Crystal	Space group	Case	Method	Remark	Result
Cr2Pd3Pt3	No. 69	-	DFT-r2SCAN	-	density of states within about 0.4 eV of the Fermi level 1.159 states/eV per atom; spin polarisation near the Fermi level 43.50 %; shear modulus (Hill average) 78.55 GPa; Young's modulus (Hill average) 207.8 GPa; largest spin moment on one atom 3.279 μB; energy of mixing from CrPt3 and CrPd3 in the Pm-3m structure -14.85 meV/atom
Mn3Cr8Si5	Pm-3m	-	DFT (LDA)	doubtful	density of states within about 0.4 eV of the Fermi level 1.406 states/eV per atom; spin polarisation near the Fermi level -25.07 %; largest spin moment on one atom 1.435 μB
Sr2Pd5Au5	Pmmm	Ag substituting for Au (12-fold site), 1 in 10	HSE03	-	density of states within about 0.4 eV of the Fermi level 0.281 states/eV per atom
Y6In2NO	No. 225	S incorporated on the N sublattice (S_N), 25% S substitution	DFT-PBEsol	-	density of states within about 0.4 eV of the Fermi level 0.479 states/eV per atom